HSE06 on r2SCAN geometries gives a Zn atom (bonded to 4 O; to 5 O without the defect; 2.43 Å from the defect) at an O vacancy (charge 0; the missing O was bonded to 1 In, 1 Ga and 2 Zn; nearest metals Ga at 1.5 Å, In at 1.9 Å, Zn at 2.4 Å, Zn at 2.5 Å and Zn at 3.6 Å) in low-density a-InGaZnO4 (ρ = 5.24 g/cm³) (remark: such values missed their lab check; a learned potential made the glass) a quadrupole coupling C_Q of ⁶⁷Zn of -21.2 MHz.